Simulation summary

clean RuAl(110), surface Ru atom (bonded to 6 Al and 4 Ru, and to F of the adsorbate; level with the adsorbate-free surface's top heavy atom; one of 2 alike) beside reacted SiF4 (split into F3Si (on Ru) and F (on Al and Ru)), surface concentration Γ = 1.00 nm⁻² by RPBE ΔSCF on r2SCAN+rVV10 geometries (remark: its lab check passed, but had no case like this; other products may be lower) → XPS chemical shift of Ru 3d5/2 from the substrate component -0.14 eV